Calculated properties

Compound, Symmetry, Functional, Result
N2S3O, Cc, r2SCAN+rVV10, splitting of the top two valence bands 0.00 eV
tetragonal Zr₂Au₃, I4/mmm, DFT (r2SCAN), imaginary part of the dielectric constant due to interband transitions at 0.5 eV 53; imaginary part of the dielectric constant due to interband transitions at 0.75 eV 30; imaginary part of the dielectric constant due to interband transitions at 1 eV 30; imaginary part of the dielectric constant due to interband transitions at 1.25 eV 23; imaginary part of the dielectric constant due to interband transitions at 1.5 eV 20; imaginary part of the dielectric constant due to interband transitions at 2 eV 17